According to r2SCAN+D3(BJ), tetragonal tellurium tetraiodide [I41/amd] (under biaxial strain of -2.4% in the (001) plane) has a strain energy of 3.786 meV atom⁻¹ and a ⟨σ∥⟩ (tension positive) of -0.629 GPa.
According to PET-OMat-S (machine-learned potential), orthorhombic Al4B3Sb7 [Imm2] has an E_form of 0.20 eV atom⁻¹.
According to PET-OMat-S (machine-learned potential), tetragonal Cs2IrF5 [P4/mmm] has a B0 of 22 GPa.
According to rVV10, FeCoPd6 [P4/mmm] has an average DOS within approximately ±0.2 eV of the Fermi level of 1.170 states/eV per atom, a spin polarization near EF of -59.78 %, a shear modulus (VRH average) of 62.34 GPa, a VRH-averaged elastic modulus E of 166.0 GPa, a C11 of 213.6 GPa and a C12 of 138.0 GPa.